With GGA-PBEsol, we obtain for ⅔ I + ⅓ H on Si(111) (remark: counted from the hydrogen-terminated face) an added surface stress of -0.498 N/m. With GGA-PBEsol, we obtain for (111)-oriented silicon with a mixed monolayer (⅓ CN, ⅔ F) under an applied strain of +2% (remark: counted from the hydrogen-terminated face) an added surface stress of -0.334 N/m.